Computed values

We ran the Bethe-Salpeter equation (on r²SCAN's bands) on LiAlS2 (No. 33) and found that its S_1 exciton binding energy (BSE) is 0.711 eV, its offset above S_1 of the lowest singlet exciton that is not optically dark is 0.000 meV and its exciton singlet–triplet splitting is 149.1 meV.
When RaThBr6 (No. 15) (gap: HSE06) is calculated with the Bethe-Salpeter equation (on r²SCAN's bands), the S_1 exciton binding energy (BSE) is 1.659 eV and the exciton singlet–triplet splitting is 27.8 meV.
When zincblende MgS is calculated with the Bethe-Salpeter equation (on r²SCAN's bands), the S_1 exciton binding energy (BSE) is 0.283 eV, the splitting between the lowest singlet and the lowest bright exciton is 0.000 meV, the total oscillator strength f_tot of the first bright exciton is 4.39 per nm³, the f_osc (first bright exciton, optimal polarization) is 4.4 per nm³ and the exciton singlet–triplet splitting is 35.5 meV.
When Li3TaO4 (No. 186) is calculated with the Bethe-Salpeter equation (on r²SCAN's bands), the S_1 exciton binding energy (BSE) is 1.969 eV, the splitting between the lowest singlet and the lowest bright exciton is 209 meV, the offset above S_1 of the lowest singlet exciton that is not optically dark is 20 meV, the total oscillator strength f_tot of the first bright exciton is 0.43 per nm³, the f_osc (first bright exciton, optimal polarization) is 1.3 per nm³ and the exciton singlet–triplet splitting is 487.7 meV.
We ran the Bethe-Salpeter equation (on r²SCAN's bands) on LuNbO4 (P2/c) and found that its S_1 exciton binding energy (BSE) is 1.101 eV, its splitting between the lowest singlet and the lowest bright exciton is 744 meV, its offset above S_1 of the lowest singlet exciton that is not optically dark is 131 meV and its exciton singlet–triplet splitting is 80.1 meV.
When NaCaY2F9 (No. 173) is calculated with the Bethe-Salpeter equation (on r²SCAN's bands), the S_1 exciton binding energy (BSE) is 1.812 eV, the offset above S_1 of the lowest singlet exciton that is not optically dark is 14 meV and the exciton singlet–triplet splitting is 133.2 meV.
We ran the Bethe-Salpeter equation (on r²SCAN's bands) on ZnAl2S4 (No. 227) (gap: HSE06) and found that its S_1 exciton binding energy (BSE) is 0.152 eV.
When Li2TaSbO6 (R3) (gap: HSE06) is calculated with the Bethe-Salpeter equation (on r²SCAN's bands), the S_1 exciton binding energy (BSE) is 0.771 eV, the splitting between the lowest singlet and the lowest bright exciton is 275 meV, the total oscillator strength f_tot of the first bright exciton is 0.65 per nm³, the f_osc (first bright exciton, optimal polarization) is 1.9 per nm³ and the exciton singlet–triplet splitting is 124.0 meV.
When LiPF6 (No. 148) is calculated with the Bethe-Salpeter equation (on r²SCAN's bands), the S_1 exciton binding energy (BSE) is 3.053 eV, the splitting between the lowest singlet and the lowest bright exciton is 904 meV, the offset above S_1 of the lowest singlet exciton that is not optically dark is 904 meV, the total oscillator strength f_tot of the first bright exciton is 0.25 per nm³, the f_osc (first bright exciton, optimal polarization) is 0.4 per nm³ and the exciton singlet–triplet splitting is 515.2 meV.
We ran the Bethe-Salpeter equation (on r²SCAN's bands) on As3S6I (No. 2) and found that its S_1 exciton binding energy (BSE) is 0.642 eV, its splitting between the lowest singlet and the lowest bright exciton is 67 meV, its total oscillator strength f_tot of the first bright exciton is 0.13 per nm³, its f_osc (first bright exciton, optimal polarization) is 0.4 per nm³ and its exciton singlet–triplet splitting is 422.9 meV.
When Ba3Hf2O7 (No. 139) is calculated with the Bethe-Salpeter equation (on r²SCAN's bands), the S_1 exciton binding energy (BSE) is 0.431 eV and the exciton singlet–triplet splitting is 4.4 meV.
When Ba2HfSnO6 (No. 123) (gap: HSE06) is calculated with the Bethe-Salpeter equation (on r²SCAN's bands), the S_1 exciton binding energy (BSE) is 0.303 eV, the splitting between the lowest singlet and the lowest bright exciton is 231 meV and the exciton singlet–triplet splitting is 63.2 meV.
When Li3VO4 (No. 215) (gap: G0W0) is calculated with the Bethe-Salpeter equation (on r²SCAN's bands), the S_1 exciton binding energy (BSE) is 4.038 eV, the splitting between the lowest singlet and the lowest bright exciton is 340 meV, the total oscillator strength f_tot of the first bright exciton is 0.60 per nm³, the f_osc (first bright exciton, optimal polarization) is 0.6 per nm³ and the exciton singlet–triplet splitting is 400.9 meV.
When cristobalite-type BPO4 (I-4) is calculated with the Bethe-Salpeter equation (on r²SCAN's bands), the S_1 exciton binding energy (BSE) is 1.356 eV, the splitting between the lowest singlet and the lowest bright exciton is 625 meV, the total oscillator strength f_tot of the first bright exciton is 0.13 per nm³, the f_osc (first bright exciton, optimal polarization) is 0.4 per nm³ and the exciton singlet–triplet splitting is 421.4 meV.
We ran the Bethe-Salpeter equation (on r²SCAN's bands) on Hf3Ta2O11 (No. 14) and found that its S_1 exciton binding energy (BSE) is 0.466 eV, its splitting between the lowest singlet and the lowest bright exciton is 376 meV, its offset above S_1 of the lowest singlet exciton that is not optically dark is 97 meV and its exciton singlet–triplet splitting is 72.5 meV.
We ran the Bethe-Salpeter equation (on r²SCAN's bands) on KHP2O6 (P1) and found that its S_1 exciton binding energy (BSE) is 1.486 eV, its splitting between the lowest singlet and the lowest bright exciton is 0.000 meV, its total oscillator strength f_tot of the first bright exciton is 0.43 per nm³, its f_osc (first bright exciton, optimal polarization) is 1.3 per nm³ and its exciton singlet–triplet splitting is 282.6 meV.
We ran the Bethe-Salpeter equation (on r²SCAN's bands) on KB5O7(OH)2·H2O (No. 14) (gap: HSE06) and found that its S_1 exciton binding energy (BSE) is 1.635 eV, its splitting between the lowest singlet and the lowest bright exciton is 378 meV, its offset above S_1 of the lowest singlet exciton that is not optically dark is 5 meV, its total oscillator strength f_tot of the first bright exciton is 0.20 per nm³, its f_osc (first bright exciton, optimal polarization) is 0.6 per nm³ and its exciton singlet–triplet splitting is 312.4 meV.
We ran the Bethe-Salpeter equation (on r²SCAN's bands) on RbTlCa2F6 (Fm-3m) and found that its S_1 exciton binding energy (BSE) is 1.617 eV, its splitting between the lowest singlet and the lowest bright exciton is 0.000 meV, its offset above S_1 of the lowest singlet exciton that is not optically dark is 0.000 meV, its total oscillator strength f_tot of the first bright exciton is 13.32 per nm³, its f_osc (first bright exciton, optimal polarization) is 13.3 per nm³ and its exciton singlet–triplet splitting is 1066.7 meV.
When Rb2KLuBr6 (P21/c) (gap: HSE06) is calculated with the Bethe-Salpeter equation (on r²SCAN's bands), the S_1 exciton binding energy (BSE) is 1.776 eV, the splitting between the lowest singlet and the lowest bright exciton is 164 meV, the total oscillator strength f_tot of the first bright exciton is 0.17 per nm³, the f_osc (first bright exciton, optimal polarization) is 0.5 per nm³ and the exciton singlet–triplet splitting is 155.0 meV.
We ran the Bethe-Salpeter equation (on r²SCAN's bands) on Be2B2O5 (No. 4) and found that its S_1 exciton binding energy (BSE) is 1.200 eV, its splitting between the lowest singlet and the lowest bright exciton is 0.000 meV, its offset above S_1 of the lowest singlet exciton that is not optically dark is 0.000 meV, its total oscillator strength f_tot of the first bright exciton is 0.18 per nm³, its f_osc (first bright exciton, optimal polarization) is 0.5 per nm³ and its exciton singlet–triplet splitting is 232.5 meV.
We ran the Bethe-Salpeter equation (on r²SCAN's bands) on Rb2TiO3 (No. 63) (gap: HSE06) and found that its S_1 exciton binding energy (BSE) is 1.650 eV, its splitting between the lowest singlet and the lowest bright exciton is 58 meV, its total oscillator strength f_tot of the first bright exciton is 0.55 per nm³, its f_osc (first bright exciton, optimal polarization) is 1.7 per nm³ and its exciton singlet–triplet splitting is 72.9 meV.
We ran the Bethe-Salpeter equation (on r²SCAN's bands) on CsLiSO4 (No. 173) and found that its S_1 exciton binding energy (BSE) is 1.287 eV, its offset above S_1 of the lowest singlet exciton that is not optically dark is 0.000 meV and its exciton singlet–triplet splitting is 145.0 meV.
When CaC2 (I4/mmm) (gap: HSE06) is calculated with the Bethe-Salpeter equation (on r²SCAN's bands), the S_1 exciton binding energy (BSE) is 0.602 eV and the exciton singlet–triplet splitting is 356.0 meV.
When HfSiO4 (I41/amd) is calculated with the Bethe-Salpeter equation (on r²SCAN's bands), the S_1 exciton binding energy (BSE) is 1.201 eV, the splitting between the lowest singlet and the lowest bright exciton is 18 meV, the total oscillator strength f_tot of the first bright exciton is 0.13 per nm³, the f_osc (first bright exciton, optimal polarization) is 0.4 per nm³ and the exciton singlet–triplet splitting is 101.5 meV.